Computed values

Crystal  Case  Theory  Remark  Highest harmonic wavenumber of H [cm^-1]  Bader charge of H [e]
an O vacancy holding one H in amorphous InGaZnO4 of low density (5.53 g/cm³)  charge -1, with H bonded to Ga at 1.58 Å, and 2.76 Å from the nearest O  r2SCAN meta-GGA  a learned potential made the glass; this method's wavenumbers just missed their lab check  1796  -0.43